Compound, Symmetry, Theory, Result
GaPSeS3, P1, DFT-r2SCAN, elastic constant C44 28.3 GPa; elastic constant C55 29.6 GPa; elastic constant C66 15.4 GPa; elastic constant C14 1.0 GPa; elastic constant C15 -0.8 GPa; elastic constant C16 1.3 GPa
BaPt2Zn, "R-3m, #166", DFT-r2SCAN, ε1 at 633 nm -0.54; ε2 at 633 nm 8.2
Mg2SnF6, "P-31m, #162", DFT-HSE06, calculated Eg^dir 5.64 eV; calculated band gap including spin-orbit coupling 5.44 eV; calculated SOC-corrected minimum direct gap 5.59 eV
SrYCuTe2S, "Cmcm, #63", r²SCAN+rVV10, elastic constant C11 99.9 GPa; elastic constant C12 33.5 GPa; elastic constant C13 24.3 GPa; elastic constant C22 85.1 GPa; elastic constant C23 33.3 GPa; elastic constant C33 114 GPa
Ni2Ir, "Cmcm, #63", DFT-r2SCAN, TC 461 K; mean-field critical temperature 620 K; Weiss temperature θW 617 K; energy span of the magnon dispersion 699 meV
AuGeF6, "P-1, #2", DFT-HSE06, size of the largest magnetic moment inside any gold atomic sphere 0.65 μB
C24H10Cl4N2, "C2/c, #15", r²SCAN+rVV10, E_form 0.05 eV/atom
Ba5TiN4F2, "Amm2, #38", DFT-r2SCAN, electron density-of-states effective mass 0.96 m_0; Nc at 300 K 2.4e+19 cm^-3; spacing of the two lowest CBs 0.87 eV; hole mass 1.3 m_0; hole density-of-states effective mass 2.0 m_0; effective density of states at the valence band edge at 300 K 7e+19 cm^-3
YHfRh2, "P4/mmm, #123", DFT-r2SCAN, bulk modulus B 150 GPa
Sr2ZnSbAs, "P21/m, #11", r²SCAN+rVV10, electron density-of-states effective mass 1.7 m_0; Nc at 300 K 5.6e+19 cm^-3; spacing of the two lowest CBs 0.00 eV; hole mass 0.23 m_0; hole density-of-states effective mass 0.36 m_0; effective density of states at the valence band edge at 300 K 5.3e+18 cm^-3
Sc2MnAl, "P4/mmm, #123", DFT-r2SCAN, ε1 at 633 nm 2.0; ε2 at 633 nm 15
CuNiCr2O8, C2/m, r²SCAN+U, energy above the ground-state hull 6 meV/atom; mass per unit volume 4.17 g/cm3
Cu2AuAl, P4/mmm, DFT-r2SCAN, electric field gradient Vzz at Cu -2.45 ×10²¹ V/m²; asymmetry parameter η of the Cu EFG tensor 0.18; modulus of the copper nuclear quadrupole coupling e²Qq/h 13.0 MHz; highest NQR transition frequency for Cu 6.56 MHz; electric field gradient Vzz at Al 0.15 ×10²¹ V/m²; asymmetry parameter η of the Al EFG tensor 0.00
Y6As2PSe3, "C2/m, #12", DFT-r2SCAN, elastic constant C44 83.2 GPa; elastic constant C55 46.0 GPa; elastic constant C66 42.0 GPa; elastic constant C15 19.5 GPa; elastic constant C25 -9.5 GPa; elastic constant C35 -6.5 GPa
CeThPu2P4, "P2/m, #10", DFT-r2SCAN, energy above the ground-state hull 0.0 meV/atom; cohesive energy of the solid 5.41 eV/atom; mass per unit volume 8.32 g/cm3; formation enthalpy with spin-orbit coupling -1.667 eV/atom
Zr2NbRu, "P4/mmm, #123", DFT-r2SCAN, (ρλ)_max (worst transport axis) 15.7 ×10⁻¹⁶ Ω m²